TaWSSe3 [P3m1], Bi substituting for S, 1 in 4 / r2SCAN+rVV10 (remark: doubtful: it includes the strain energy of another functional's geometry) / energy of substitution: 2.95 eV
B20 CoSi, neutral B at an interstitial site (B_i), 32 atoms per supercell / PBE / greatest distance moved by any host atom: 0.301 Å
InScO3 [P3m1], (11-20) surface, 8.4 Å film / HSE06 / ionisation energy: 6.80 eV
zinc-blende Si0.5Ge0.5, (110) surface, H-passivated thin film, t = 6.0 Å / HSE06@PBE / calculated band gap Eg: 2.17 eV [lab value: Si0.5Ge0.5 (alloy, amorphous): optical gap 1.45 eV (film, hydrogenated a-Si,Ge:H, about 50 at.% Ge, glow discharge, Tauc plot)]
InGaAl2O6 [R3], neutral O vacancy (4-fold site), 40-atom cell, from the pure elements / PBEsol+D3(BJ) (remark: doubtful: it includes the strain energy of another functional's geometry) / defect formation enthalpy ΔHf: 4.93 eV
ordered Sc0.5Al0.5N [R3m], (11-20) surface, thickness t = 9.8 Å / HSE06 / calculated band gap Eg: 2.96 eV
F1 N1 Zr1 [F-43m], (110) surface, thickness t = 7.3 Å / PBE / calculated minimum direct energy gap: 3.309 eV
Fe1 H2 O2 [P-3m1], sheet, thickness 1 layer / HSE03 (remark: doubtful) / net magnetization: 0.80 μB per atom